formula	symmetry	case	theory	result
molybdenum diselenide	-	free-standing 2D crystal, using the MoS2 cell parameters	AM05	calculated smallest direct gap 2.021 eV
TiPtSiGe	Pmn2_1, no. 31	under uniaxial strain of +2% in the [100] direction	DFT (r2SCAN)	longest distance from Ge to its first shell of neighbours 2.707 Å; mean transverse strain -0.654 %